[PBEsol+U] CsF6MgMnRb in #47: magnetic moment per atom = 0.5 μ_B/atom
[PBEsol] intermetallic In6GaBi in #123, Si incorporated on the In sublattice (next to 4 Ga and 8 In), 1 in 24: energy of substitution = 0.8 eV
[LMBJ] Cd6SSe4Te in #8, neutral interstitial H, 36-atom cell: calculated maximum bandgap in the neighbourhood of the Fermi energy = 1.535 eV, calculated E_gap (HOMO-LUMO) = 0.000 eV
[vdW-DF2] intermetallic La8AgGa2(100) surface in #12, 18.1 Å film: electronic density of states near the Fermi level (within about 0.2 eV) = 1.315 states/eV per atom
[HSE06] In3AsS3 in Cm, (010) surface, 6.1 Å film: calculated energy gap = 1.9 eV
[HSE06] NbSeO5 in P1, Bi substituting for Nb (6-fold site), 1 in 4: calculated maximum bandgap in the neighbourhood of the Fermi energy = 2.925 eV, calculated E_gap (HOMO-LUMO) = 2.925 eV
[HSE06] MgO6Si2Sn(001) surface in #15, 10.3 Å film: calculated energy gap = 4.0 eV
[PBEsol] rhodium gallium germanide (Rh2Ga2Ge) in #164: C33 = 231.7 GPa, C44 = 48.51 GPa, Poisson's ratio (Hill) = 0.364, longitudinal wave velocity of the polycrystalline aggregate = 4.955 km s⁻¹, transverse elastic wave velocity in the polycrystal = 2.293 km s⁻¹, θ_D^el = 309.2 K
[HISS+SOC] barium scandium telluride (BaScTe3) in #12, (110)-oriented surface, 11.0 Å film: electron affinity (EA) = 2.6 eV
[r2SCAN+D3(BJ)-ATM] intermetallic Y2Pd2Ga in #127, neutral Pd on the Ga site, 30-atom cell, from the pure elements: defect formation energy = 0.0 eV
[r2SCAN] barium iron bismuth oxide (Ba3FeBi2O9) in #164, neutral O monovacancy (next to 2 Bi), 30-atom cell: average outward displacement of the defect's nearest neighbors = -0.164 angstrom, greatest distance moved by any host atom = 0.371 angstrom
[HSE06] Hf3Ti2Se10, sheet: calculated maximum bandgap in the neighbourhood of the Fermi energy = 0.731 eV, calculated E_gap (HOMO-LUMO) = 0.731 eV